First-principles data

Q: What does r²SCAN give for a Si dangling bond (backed by three O) with added H near the interface of SiO2 on Si0.75Ge0.25(001) strained to Si (3.6 Å into the a-SiO2 from interface 2) (remark: one site in one model; a lower structure may be missing; the same calculation in HSE06 missed its lab check)?
A: The H passivation (binding) energy vs. interstitial H at 5.4 Å depth in amorphous SiO2, E_F − E_V = 0 in Si0.75Ge0.25, positive if bound is 3.56 eV, the hydrogen binding energy relative to the interstitial 5.4 Å inside amorphous SiO2, with the Fermi level at the middle of the Si0.75Ge0.25 band gap (positive if bound) is 3.83 eV and the energy gained by binding H, relative to interstitial H 5.4 Å into a-SiO2, for E_F at the Si0.75Ge0.25 conduction-band edge is 3.54 eV.